{"formula": "PtS₂Se₂Ti", "sg": "P3m1, trigonal", "xc": "rev-vdW-DF2", "mass density [g/cm³]": 6.159, "average nearest-neighbor distance [Å]": 2.461, "cell length a [Å]": 3.560, "cell parameter along the c axis [Å]": 11.42, "average distance from the Ti site to its 6 nearest neighbors [Å]": 2.514}
{"formula": "β-O₇V₂Zn₂", "xc": "PBE", "mass density [g/cm³]": 3.986, "average nearest-neighbor distance [Å]": 1.770, "cell length a [Å]": 7.057, "lattice parameter b [Å]": 8.467, "cell parameter along the c axis [Å]": 5.082, "angle β between the conventional lattice vectors a and c [degrees]": 109.0}
{"formula": "hexagonal Gd₂O₃", "xc": "PBE", "mass density [g/cm³]": 8.321, "average nearest-neighbor distance [Å]": 2.326, "cell length a [Å]": 3.743, "cell parameter along the c axis [Å]": 5.961, "average distance from the Gd site to its 7 nearest neighbors [Å]": 2.426, "expt.": "Gd2O3 (cubic, Ia-3): density 7.41 g/cm³"}
{"formula": "Sb₂W", "sg": "Fdd2, orthorhombic", "xc": "PBE", "mass density [g/cm³]": 10.02, "average nearest-neighbor distance [Å]": 2.707, "cell length a [Å]": 13.01, "lattice parameter b [Å]": 14.09, "cell parameter along the c axis [Å]": 6.185, "average distance from the W site to its 6 nearest neighbors [Å]": 2.763}
{"formula": "ordered In₀.₈Ga₀.₂As", "sg": "R3m, rhombohedral", "xc": "PBE", "mass density [g/cm³]": 5.276, "average nearest-neighbor distance [Å]": 2.619, "cell length a [Å]": 4.316, "cell parameter along the c axis [Å]": 52.89, "average distance from the As site to its 4 nearest neighbors [Å]": 2.644}
{"formula": "CMoNTi", "sg": "R3m, rhombohedral", "xc": "r2SCAN", "mass density [g/cm³]": 7.052, "average nearest-neighbor distance [Å]": 2.121, "cell length a [Å]": 3.031, "cell parameter along the c axis [Å]": 15.08, "average distance from the Mo site to its 6 nearest neighbors [Å]": 2.183}
{"formula": "PbS₃SeW", "sg": "P3m1, trigonal", "xc": "rev-vdW-DF2", "mass density [g/cm³]": 7.175, "average nearest-neighbor distance [Å]": 2.578, "cell length a [Å]": 3.562, "cell parameter along the c axis [Å]": 11.92, "average distance from the Pb site to its 6 nearest neighbors [Å]": 2.645}
{"formula": "ordered Mg₀.₅Zn₀.₅O", "sg": "Pmn2₁, orthorhombic", "xc": "PBE", "mass density [g/cm³]": 4.122, "average nearest-neighbor distance [Å]": 1.990}
{"formula": "Co₂Pd", "sg": "Immm, orthorhombic", "xc": "PBEsol", "mass density [g/cm³]": 10.40, "average nearest-neighbor distance [Å]": 2.486, "cell length a [Å]": 2.588, "lattice parameter b [Å]": 3.494, "cell parameter along the c axis [Å]": 7.917, "average distance from the Co site to its 12 nearest neighbors [Å]": 2.561}
{"formula": "Cs₄P₄TlV", "sg": "I222, orthorhombic", "xc": "LDA", "mass density [g/cm³]": 4.679, "average nearest-neighbor distance [Å]": 2.725, "cell length a [Å]": 6.173, "lattice parameter b [Å]": 7.560, "cell parameter along the c axis [Å]": 13.85, "average distance from the Tl site to its 4 nearest neighbors [Å]": 2.584}
{"formula": "YMnSe3", "sg": "P63/mmc", "xc": "PBE", "mass density [g/cm³]": 4.903, "average nearest-neighbor distance [Å]": 2.586, "cell length a [Å]": 4.361, "cell parameter along the c axis [Å]": 15.66, "average first-shell bond length around the Se site [Å]": 2.514}
{"formula": "beta-N₄Si₃", "case": "external pressure of 1.5 GPa", "xc": "PBE", "mass density [g/cm³]": 3.148, "average nearest-neighbor distance [Å]": 1.742, "shortest Si–X distance (X any atom) [Å]": 1.739, "expt.": "N4Si3 (β, P63/m) at ambient pressure: density 3.19 g/cm³ (x-ray diffraction)"}
{"formula": "wurtzite CdTe", "sg": "P6₃mc, hexagonal", "xc": "PBEsol", "mass density [g/cm³]": 5.814, "average nearest-neighbor distance [Å]": 2.812, "cell length a [Å]": 4.587, "cell parameter along the c axis [Å]": 7.524, "average distance from the Te site to its 4 nearest neighbors [Å]": 2.813, "expt.": "density 5.9 g/cm³ (wurtzite, 300 K), a = 4.57, c = 7.47 Å (wurtzite, 298 K)"}
{"formula": "CCr₂HfN₂", "sg": "I4/mmm, tetragonal", "xc": "PBEsol", "remark": "not the ground state", "mass density [g/cm³]": 9.016, "average nearest-neighbor distance [Å]": 2.018, "cell length a [Å]": 3.084, "cell parameter along the c axis [Å]": 12.49, "average distance from the Cr site to its 6 nearest neighbors [Å]": 2.132}
{"formula": "PbHgSTe", "sg": "R3m", "xc": "PBE", "mass density [g/cm³]": 6.552, "average nearest-neighbor distance [Å]": 2.810, "cell length a [Å]": 4.353, "cell parameter along the c axis [Å]": 26.29, "average distance from the Pb site to its 4 nearest neighbors [Å]": 3.121}
{"formula": "L11 CuNi", "xc": "PBEsol", "mass density [g/cm³]": 9.451, "average nearest-neighbor distance [Å]": 2.470, "cell length a [Å]": 2.470, "cell parameter along the c axis [Å]": 12.19, "shortest Ni–X distance (X any atom) [Å]": 2.470}